First-principles data

When monoclinic Mg2BN2Br in No. 15 is calculated with HSE06, the calculated bandgap energy is 4.6 eV.
We ran SevenNet-l3i5 (machine-learned potential) on tetragonal Mo3Nb5 in No. 123 and found that its min. optical phonon freq. at Γ (imag. as negative) is 48.19 cm-1.
We ran PBEsol on Ag2SiS3 in Cmc21 and found that its electron effective mass is 0.20 m0.
When Sr2SbSnAs in P21/m is calculated with r2SCAN, the volume per atom is 35 Å³ per atom.
When tetragonal PbNa2OTe in No. 123 is calculated with vdW-DF2, the elastic stiffness coefficient c13 is 22.19 GPa, the elastic stiffness coefficient c33 is 78.99 GPa, the elastic stiffness coefficient c44 is 19.15 GPa, the median of the energy distribution of optical transitions is 2.253 eV, the νH is 0.259 and the longitudinal wave velocity of the polycrystalline aggregate is 3.560 km/s.
We ran PET-OMAD-S (machine-learned potential) on SrScIn in P4/nmm and found that its bulk modulus B is 34 GPa.
When tetragonal V3Se2 in No. 139 is calculated with r2SCAN, the electronic DOS in a window of about ±0.2 eV centered on the Fermi energy is 0.609 states/eV per atom.
We ran HSE06 on rhombohedral Sc2GeSb in No. 166 (remark: without LO-TO splitting) and found that its ω_max(Γ) is 252 cm-1.